When the (10-11) surface plane of F6NiSrZn [P-31c, No. 163] (F-terminated, with F and Ni beneath, from the bulk band edges) is calculated with r2SCAN+U, the conduction band minimum below the vacuum level is 2.24 eV.

When the (112) surface plane of F11YZr2 [Ibam, No. 72] (terminated by half a layer of F, with F beneath, from the bulk band edges) is calculated with HSE06, the conduction band minimum below the vacuum level is 3.98 eV.

We ran r²SCAN on the (110) surface plane of Ba8O24Ti7Zr [I4mm, No. 107] (terminated by half a layer of O, with Ba4Ti4O4 beneath, from the bulk band edges) and found that its conduction band minimum below the vacuum level is 2.99 eV.

We ran r²SCAN on the (001) surface of Na2Zn(OH)4 [P21/c] (ending in H (out of OH) over O, H, Na, O (out of OH) and Zn, from the bulk band edges) and found that its conduction band minimum below the vacuum level is 1.45 eV.

When the (001) surface plane of Ba2O2Sb2Se3 [C2/m, No. 12] (terminated by half a layer of Se, with Sb, Se and O beneath, from the bulk band edges) is calculated with HSE06, the conduction band minimum below the vacuum level is 3.78 eV.

When the (101) surface of Cd3O2S [Cc] (ending in Cd over CdO2S, from the bulk band edges) is calculated with r²SCAN, the conduction band minimum below the vacuum level is 5.65 eV.

When the (112) surface plane of H8Li3N4Na [I-4, No. 82] (LiH-terminated, with LiH and NH2 beneath, from the bulk band edges) is calculated with r²SCAN, the conduction band minimum below the vacuum level is 1.31 eV.

We ran HSE06 on the (010) surface plane of beta-zinc pyrovanadate (Zn-terminated, with 2 O beneath, from the bulk band edges) and found that its conduction band minimum below the vacuum level is 4.69 eV.

When the (100) surface plane of Mg2O8Ti3 [C2/m, No. 12] (Mg-terminated, with 4 O beneath, from the bulk band edges) is calculated with HSE06, the conduction band minimum below the vacuum level is 2.57 eV.

We ran HSE06 on the (010) surface of Ca2B6O11 [P21/c] (ending in O over Ca, O and BO, from the bulk band edges) and found that its conduction band minimum below the vacuum level is 0.14 eV.

When the (01-12) surface of MnSnF6 [R-3] (ending in F over 2 F, from the bulk band edges) is calculated with HSE06, the conduction band minimum below the vacuum level is 4.82 eV.

When the (01-18) surface plane of PbSnTe2 [R3m, No. 160] (Te-terminated, with Pb beneath, from the bulk band edges) is calculated with HSE06, the conduction band minimum below the vacuum level is 4.02 eV.